Simulation summary

| formula | symmetry | functional | result |
|---|---|---|---|
| CaAl$_2$HfO$_6$ | I4$_1$/a | DFT-r2SCAN | formation energy -3.44 eV per atom |
| NiGaF$_5$ | C2 | r2SCAN+U | V/N 11.2 Å^3/atom |